We ran LAK on Y-substituted Si site in an a-SiO<sub>2</sub> stack with Ru(0001) electrodes on both sides and 1.1 more O per square nanometre (2.6 Å from the electrode's outer plane at interface 1, at a site bonded to 4 O, 10.5×10¹³ per cm²) (remark: one site in one model) and found that its number of electrons transferred from the defect to the electrode (Bader) is -0.29 and its atoms-in-molecules (AIM) net charge on the yttrium atom is 2.20 e.
We ran DD-PBE0 on F_i in a-In-Zn-O (In:Zn = 2:1) (fluoride site at q = -1, F–In bond lengths 2.17 and 2.24 Å, Fermi level at the CBM, referenced to ½F<sub>2</sub>) (remark: a learned potential made the glass; not checked against measurements; one site in one model) and found that its formation energy in charge state -1 is -2.66 eV.
We ran scalar-relativistic Hartree-Fock on an isolated pair of neutral Cu and Zr atoms (lowest electronic state found, head-on collision, by centre-of-mass energy) (remark: not checked against measurements) and found that its distance of closest approach at 3000 eV is 0.4232 Å.
When GaN (wurtzite), Lu content 4.17% of cation sites (zero stress, one Ga<sub>46</sub>Lu<sub>2</sub>N<sub>48</sub> special quasirandom structure (SQS)) is calculated with HSE06 (remark: not checked against measurements), the piezoelectric coupling coefficient k<sub>t</sub>^2 is 2.1 %.
When an In atom (bonded to 4 O; to 5 O without the defect; 1.59 Å from the defect) at an O vacancy holding one H (charge -1; as H on metal; the missing O was bonded to 1 In, 1 Ga and 2 Zn; nearest metals Zn at 1.6 Å, In at 1.6 Å, Zn at 2.1 Å, Zn at 2.4 Å and Ga at 2.9 Å) in amorphous In-Ga-Zn oxide (In:Ga:Zn = 1:1:4) is calculated with HSE06 on r²SCAN geometries (remark: such values missed their lab check, which had only other elements; a learned potential made the glass; it may ionize in a larger cell; metals trap two of the electrons, and in HSE06 such forms are almost never as stable as charge +1; the sign means little, as η is near 1), the ¹¹⁵In quadrupole coupling C_Q (eQV_zz/h) is 220 MHz.
When a single F-for-Co substitution 2.1 Å under the mixed Al–Co termination of CoAl(110) (optimized geometry has F off its nominal site) is calculated with rev-vdW-DF2 (remark: this method missed its lab check on pure metals; metastable, as the impurity lies over 1 eV lower away from the site), the energy to replace cobalt with fluorine, using ferromagnetic solid cobalt and gas-phase HF minus ½ H<sub>2</sub> as reservoirs is 1.82 eV and the energy of segregation from the corresponding site 4.1 Å deep to this site (negative if favorable) is -0.55 eV.
We ran optB88-vdW//r²SCAN+rVV10 on the reaction [CHO2]* + HfCl4 → Cl* + [CHO2]HfCl3* at a full inhibitor layer of HCOOH (bound by HCOOH → CHO2* + ½ H2; 7.4 per nm²) on W(110) (clean surface) (supercell area of 1.48 nm²) (remark: not checked against measurements) and found that its reaction energy with the products still adsorbed, referenced to the separated reactants is 0.30 eV.
We ran r²SCAN on a single interstitial Na atom in a-Ti<sub>42</sub>Si<sub>8</sub>N<sub>50</sub> (initially placed in the largest voids and relaxed, averaged over sites) (remark: a learned potential made the glass) and found that its Bader partial charge of sodium at rest, not at the saddle point is 0.83 e, its V<sub>B</sub>(Na), relaxed site is 7.6 Å^3, its Na magmom, relaxed site is 0.0 μ_B and its distance from Na to its nearest neighbor at rest is 2.32 Å.
When a complex of B at the Si position and B at the C position (B<sub>Si</sub>–B<sub>C</sub>) in 4H-SiC (space group P6<sub>3</sub>mc, no. 186) (lowest-energy configuration for each charge state) is calculated with r²SCAN (remark: not checked against measurements), the ΔV<sub>rel</sub> (q = -1, E<sub>F</sub> = E<sub>V</sub>) is -1.1 Å^3, the relaxation volume in charge state -1 with the Fermi level at the conduction band minimum is -1.5 Å^3, the ∂E^f/∂ε<sub>biax</sub>, (001) plane, tensile ε > 0, q = -1, E<sub>F</sub> = VBM is 75 meV/%, the dE_f/dε for uniaxial stress ∥ [100] (ε > 0 in tension, q = -1, E<sub>F</sub> = E<sub>VBM</sub>, min. over orientations) is 15 meV/% and the max. dE_f/dε over orientations (uniaxial stress ∥ [100], tensile ε > 0, q = -1, E<sub>F</sub> = E<sub>VBM</sub>) is 38 meV/%.
We ran ωB97M(2)//PBE0-D3(BJ) on the gas-phase reaction [InH2Me]2 → 2 InH2Me (remark: not checked against measurements) and found that its heat of dissociation at 298 K is 98.7 kJ/mol.
We ran rev-vdW-DF2 on CNH adsorbed on the (010) surface of NiSi with mixed Ni/Si termination (lattice parameters b < a < c) (remark: this method missed its lab check) and found that its E<sub>form</sub> (ref. CH<sub>4</sub>(g), NH<sub>3</sub>(g), H<sub>2</sub>(g)) is 1.75 eV.
When As in place of one Ti atom in the top plane of the Si/Ti-terminated C54-TiSi2(131) surface (indexed with a < b < c) is calculated with rev-vdW-DF2 (remark: this method missed its lab check on pure metals; metastable, as the impurity lies lower away from the site), the substitutional impurity formation energy (μ_As set by gaseous AsH<sub>3</sub> minus 3/2 H<sub>2</sub>, μ_Ti by bulk solid Ti) is 0.30 eV and the energy of segregation from the corresponding site 4.6 Å deep to this site (negative if favorable) is -2.79 eV.
We ran LDA on r²SCAN geometries on slip by 1/3[2-1-10] on (01-11) in ZrB2 (space group P6/mmm) (between atomic planes 1.45 Å apart) (remark: not checked against measurements) and found that its unstable stacking energy, atoms relaxed laterally as well as along the fault normal is 3281 mJ/m².
When tricarbonyl(trimethylenemethane)ruthenium adsorbed on a full inhibitor layer of iodoethane (bound by EtI → C2H4* + I* + ½ H2; 2.5 per nm²) on Ru(0001) (clean surface) (supercell area of 1.57 nm²) is calculated with r²SCAN+rVV10 (remark: not checked against measurements), the molecular adsorption energy (negative if bound) is -0.68 eV.
We ran LAK ΔSCF on r²SCAN geometries on the O atom (of those within 4 Å) whose 1s level changes most at interstitial H (charge -1) in amorphous In-Ga-Zn oxide (In:Ga:Zn = 3:2:1) (remark: not checked against measurements; a learned potential made the glass; without the cell's charged background, about 0.2 eV higher per unit of positive charge; some sites aren't minima in HSE06; some sites include a lasting rearrangement of the glass; most sites probably have a lower form) and found that its average O 1s chemical shift from the mean oxygen binding energy in the defect-free film (7 sites) is -0.14 eV, its O 1s BE shift vs. the defect-free film's O mean (lowest of 7 sites) is -0.85 eV and its shift in O 1s core-electron binding energy (ΔCEBE) from the O average of the film without defects, maximum of 7 sites is 0.77 eV.
We ran HSE06+rVV10 on r²SCAN+rVV10 geometries on one Ga atom on free-standing graphene with a divacancy whose 4 rim atoms are replaced by O (remark: not checked against measurements) and found that its through-sheet diffusion barrier from where the atom lands is 1.81 eV.